First-principles data

bare (111) face of copper, reaction Ru(dmbd)(CO)3 → Ru(dmbd)(CO)2* + CO* (Ru(dmbd)(CO)3 = tricarbonyl(2,3-dimethylbutadiene)ruthenium) at a full inhibitor layer of pyridine (bound by pyridine → C5H4N* + ½ H2; 4.7 per nm²), less one molecule per cell,, slab cell with a surface area of 1.48 nm² / r²SCAN+rVV10 (remark: an unconfirmed saddle) / Ru–C distance between the reacting atoms in the transition state: 2.59 angstrom / C–Cu distance between the reacting atoms in the transition state: 3.57 angstrom
bare Ru(0001), reaction Ru(tmm)(CO)3 → Ru(tmm)(CO)2* + CO* (Ru(tmm)(CO)3 = tricarbonyl(trimethylenemethane)ruthenium) at a full inhibitor layer of acetylacetone (enol) (bound by Hacac → C5H7O2* + ½ H2; 2.5 per nm²), less one molecule per cell,, 1.57 nm² cell / r²SCAN+rVV10 / TS Ru···C distance, shorter reacting contact: 1.91 angstrom / reacting Ru-C distance at the transition state (longer of two): 2.62 angstrom / saddle-point distance d$_{TS}$ between the reacting Ru atoms: 2.81 angstrom